With r2SCAN, we obtain for the Σ19 (532)[-111] symmetric tilt grain boundary in bcc Ta (remark: may depend on the cell's size) a shortest Ta-Ta distance of 2.63 Å.